First-principles data

crystal  system  method  remark  ΔBE(Ru 3d5/2) vs. the substrate peak [eV]
clean RuAl(110) surface  surface Ru atom (bonded to 6 Al and 4 Ru, and to C of the adsorbate; 0.1 Å above the adsorbate-free surface's top heavy atom; one of 2 alike) beside reacted ZnMe2 (split into CH3Zn (on Ru) and CH3 (on Al and Ru)), coverage 1.00 per nm²  PBEsol ΔSCF on r2SCAN+rVV10 geometries  its lab check passed, but had no case like this; other products may be lower  0.10